Calculated properties

r²SCAN gives AlIn2N3 (Cmc21) an average volume per atom of 14 Å³/atom.
LDA predicts that the (10-10) facet of magnesium sulfide (MgS) (P6_3mc, #186) (3.4 Å thick layer) has an ionisation energy of 6.3 eV.